According to PBEsol, randomly distributed Re_Cu substitutional defects in tetragonal CuAl₂ (space group I4/mcm, no. 140) (9% of Cu sites, equivalent to 2.9 per 100 total lattice sites) has a shortest distance from Re to the nearest Re of 2.40 Å, a shortest distance from Re to the nearest Cu of 2.47 Å, a shortest distance from Re to the nearest Al of 2.54 Å, a shortest distance from Cu to the nearest Cu of 2.33 Å, a shortest distance from Cu to the nearest Al of 2.48 Å and a shortest distance from Al to the nearest Al of 2.67 Å.